DFT results

According to PBEsol on rescaled r2SCAN geometries, the Cl-Cl pair (Cl on Mo's site) in Mo (Im-3m) (108-site supercell, 3.01 Å apart, on lattice sites 3.15 Å apart, sharing no host neighbours) (remark: the same calculation in r2SCAN missed its lab check on indium's pairs in Cu and Ag) has a binding energy E$_{b}$ (positive values indicate an attractive interaction) of 0.726 eV.
According to RPBE on rescaled r2SCAN geometries, the H-O interstitial pair in hexagonal elemental ruthenium (Ru) (#194) (supercell: 96 sites, separation: 2.44 Å, shared host neighbors: 2, Ru neighbors: 6 for H, 4 for O) (remark: not checked against measurements) has a binding energy E$_{b}$ (positive values indicate an attractive interaction) of -0.105 eV.